DFT results

Task: estimate the hybrid DFT (HSE06) result for a neutral Nb-on-Mo antisite (site 3 of 3) in TaNbMo6 [P4/mmm] (32-atom cell).
Answer: density of states within about 0.4 eV of the Fermi level 0.427 states/eV per atom

Task: estimate the WC result for SnGeCSi5 [P222, No. 16].
Answer: density of states within about 0.4 eV of the Fermi level 0.202 states/eV per atom

Task: estimate the HSE12s result for Al_B in V5BGe3 [P63/mcm, No. 193] (1 in every 4 substituted).
Answer: density of states within about 0.4 eV of the Fermi level 0.440 states/eV per atom

Task: estimate the DFT (PBEsol) result for Al4InAg3La2 [P-4m2, No. 115].
Answer: density of states within about 0.4 eV of the Fermi level 0.468 states/eV per atom